- gaseous SnCl3Br, name: bromotrichlorotin: CCSD(T)//ωB97X-D3(BJ) (remark: not checked against measurements) vertical ionization potential 11.47 eV, adiabatic ionisation energy 10.91 eV, vertical EA 1.33 eV, AEA 2.43 eV, vertical photodetachment energy of the anion 3.59 eV
- gaseous AsH(SiH3), name: hydrido(silyl)arsenic: ωB97M-V//ωB97X-D3(BJ) (remark: not checked against measurements) vertical ionization potential 8.96 eV, adiabatic ionisation energy to the rearranged cation 8.04 eV, vertical EA 1.57 eV, AEA 1.72 eV, vertical photodetachment energy of the anion 1.83 eV
- gaseous MoOI2, name: diiodooxomolybdenum: PBE0-D3(BJ)//ωB97X-D3(BJ) (remark: not checked against measurements) vertical ionization potential 8.66 eV, adiabatic ionisation energy 8.60 eV, AEA 2.19 eV
- gaseous Hf(NHMe)(OMe)3, name: trimethoxo(methylamido)hafnium: PBE0-D3(BJ)//ωB97X-D3(BJ) (remark: not checked against measurements) vertical ionization potential 7.98 eV, adiabatic ionisation energy 7.50 eV
- gaseous 1,3,5-C6H3F3, name: 1,3,5-trifluorobenzene: PBE0-D3(BJ)//ωB97X-D3(BJ) vertical ionization potential 9.70 eV, adiabatic ionisation energy 9.36 eV
- gaseous In(NH3), name: ammineindium: B2GP-PLYP-D3(BJ)//ωB97X-D3(BJ) (remark: not checked against measurements) vertical ionization potential 4.85 eV, adiabatic ionisation energy 4.87 eV, AEA (anion consists of loosely bound fragments) 0.10 eV, vertical detachment energy of the anion (weakly bound fragments) 0.38 eV
- gaseous CH2Cl2, name: dichloromethane: CCSD(T)//ωB97X-D3(BJ) vertical ionization potential 11.51 eV, adiabatic ionisation energy 11.09 eV
- gaseous PO2Cl, name: chlorodioxophosphorus: B2GP-PLYP-D3(BJ)//ωB97X-D3(BJ) (remark: not checked against measurements) vertical ionization potential 12.51 eV, adiabatic ionisation energy 12.15 eV, vertical EA 0.58 eV, AEA 2.13 eV, vertical photodetachment energy of the anion 3.41 eV
- gaseous RhH(OAc)2, name: bis(acetato)hydridorhodium: PBE0-D3(BJ)//ωB97X-D3(BJ) (remark: not checked against measurements) vertical ionization potential 8.98 eV, adiabatic ionisation energy 8.68 eV, vertical EA 0.12 eV, AEA 1.54 eV, vertical photodetachment energy of the anion 3.29 eV
- gaseous ZrCl3(NEtMe), name: trichloro(ethylmethylamido)zirconium: ωB97M-V//ωB97X-D3(BJ) (remark: not checked against measurements) vertical ionization potential 9.13 eV, adiabatic ionisation energy 8.45 eV, vertical EA 0.45 eV, AEA 1.10 eV, vertical photodetachment energy of the anion 1.63 eV
- gaseous C2H, name: ethynyl radical: r2SCAN-D4//ωB97X-D3(BJ) (remark: not checked against measurements) vertical ionization potential 11.47 eV, vertical EA 2.78 eV, vertical photodetachment energy of the anion 2.92 eV
- gaseous MoI5, name: molybdenum pentaiodide: B2GP-PLYP-D3(BJ)//ωB97X-D3(BJ) (remark: not checked against measurements) vertical ionization potential 7.80 eV, AEA 3.68 eV
- gaseous Ir(CNMe), name: (methyl isocyanide)iridium: B2GP-PLYP-D3(BJ)//ωB97X-D3(BJ) (remark: not checked against measurements) vertical ionization potential 7.49 eV, adiabatic ionisation energy 7.47 eV
- gaseous GaF2, name: gallium difluoride: CCSD(T)//ωB97X-D3(BJ) (remark: not checked against measurements) vertical ionization potential 10.44 eV, adiabatic ionisation energy 9.23 eV, vertical EA 2.50 eV, AEA 2.90 eV, vertical photodetachment energy of the anion 3.39 eV
- gaseous Pb(OH)4, name: tetrahydroxolead: ωB97M-V//ωB97X-D3(BJ) (remark: not checked against measurements) vertical ionization potential 11.35 eV, adiabatic ionisation energy 10.30 eV, vertical EA 1.34 eV, AEA 2.21 eV, vertical photodetachment energy of the anion 3.49 eV
- gaseous CuHCl, name: chlorohydridocopper: r2SCAN-D4//ωB97X-D3(BJ) (remark: not checked against measurements) vertical ionization potential 10.66 eV, adiabatic ionisation energy to the rearranged cation 7.78 eV
- gaseous SiMe2(OSiH3), name: dimethyl(siloxo)silicon: ωB97M-V//ωB97X-D3(BJ) (remark: not checked against measurements) vertical ionization potential 7.25 eV, adiabatic ionisation energy 5.93 eV, vertical EA 0.51 eV, AEA 1.27 eV, vertical photodetachment energy of the anion 1.92 eV
- gaseous MoCl2(NH2), name: amidodichloromolybdenum: ωB97M-V//ωB97X-D3(BJ) (remark: not checked against measurements) vertical ionization potential 8.70 eV, adiabatic ionisation energy 8.34 eV, vertical EA 1.04 eV, AEA 1.56 eV, vertical photodetachment energy of the anion 2.71 eV
- gaseous GaCl3(thf), name: trichloro(tetrahydrofuran)gallium: r2SCAN-D4//ωB97X-D3(BJ) (remark: not checked against measurements) vertical ionization potential 10.00 eV, adiabatic ionisation energy 9.75 eV, AEA (anion consists of loosely bound fragments) 1.13 eV, vertical detachment energy of the anion (weakly bound fragments) 3.49 eV
- gaseous WF4Cl2, name: dichlorotetrafluorotungsten: ωB97M-V//ωB97X-D3(BJ) (remark: not checked against measurements) vertical ionization potential 12.55 eV, adiabatic ionisation energy 11.18 eV, vertical EA 3.57 eV, AEA 3.85 eV
- gaseous BMe(OtBu), name: (tert-butoxo)(methyl)boron: ωB97M-V//ωB97X-D3(BJ) (remark: not checked against measurements) vertical ionization potential 6.82 eV, adiabatic ionisation energy 5.11 eV, AEA 0.15 eV, vertical photodetachment energy of the anion 0.44 eV
- gaseous MoCl(NCMe), name: (acetonitrile)chloromolybdenum: PBE0-D3(BJ)//ωB97X-D3(BJ) (remark: not checked against measurements; a ground state's spin is unsure) vertical ionization potential 7.16 eV, adiabatic ionisation energy 6.82 eV, vertical EA 0.30 eV, AEA 0.82 eV
- gaseous Ga(AsH3), name: (arsine)gallium: ωB97M-V//ωB97X-D3(BJ) (remark: not checked against measurements) vertical ionization potential 5.43 eV, adiabatic ionisation energy 5.33 eV, vertical EA 0.18 eV, AEA 0.31 eV, vertical photodetachment energy of the anion 0.35 eV
- gaseous TaClBr2, name: dibromochlorotantalum: r2SCAN-D4//ωB97X-D3(BJ) (remark: not checked against measurements; a ground state's spin is unsure) vertical ionization potential 7.46 eV, adiabatic ionisation energy 7.22 eV, vertical EA 1.36 eV, AEA 1.54 eV